DFT results

hybrid DFT (HSE06) predicts that a neutral Se vacancy in a sheet of HgSe (32-atom cell) (remark: doubtful) has a VBM depth below vacuum of 5.70 eV.

N12 gives tetragonal RaAgPoF(100) (P4/nmm, no. 129) (9.4 Å film) a VBM depth below vacuum of 3.27 eV.

r2SCAN+D3(BJ) gives tetragonal CsKS(100) (P4/nmm, no. 129) (7.6 Å film) a VBM depth below vacuum of 3.01 eV.

DFT (LDA) predicts that orthorhombic MgCdHgS3(010) (Imm2, no. 44) (10.3 Å film) has a VBM depth below vacuum of 6.01 eV.

r2SCAN+rVV10 predicts that a sheet of MoSTe (Imm2) (1 layer) has a VBM depth below vacuum of 5.35 eV.

DFT-PBEsol predicts that the (11-20) surface of Hg2ZnTe3 (P3m1) (6.7 Å film) has a VBM depth below vacuum of 5.02 eV.

r2SCAN+D4 gives monoclinic Ba2SiO2S2(010) (P21/m, no. 11) (9.1 Å film) a VBM depth below vacuum of 5.71 eV.

DFT (r2SCAN) predicts that the (11-20) surface of InGa3N2Sb2 (R3m) (9.5 Å film) has a VBM depth below vacuum of 4.43 eV.